With HSE06, we obtain for germanium-site copper (Cu_Ge) in tetragonal GeO2 (charge +1, spin 2, about C2v symmetry, nucleus: O with 2 Ge at 1.86 Å and 1 Cu at 1.94 Å, 1.94 Å from the atom with the most spin, mean of 2 alike) a principal ¹⁷O hyperfine value (smallest in size) of -13.9 MHz, a principal ¹⁷O hyperfine value (middle in size) of -15.4 MHz, a principal ¹⁷O hyperfine value (largest in size) of -31.7 MHz and a core-polarization part of the isotropic ¹⁷O hyperfine coupling of 5.42 MHz.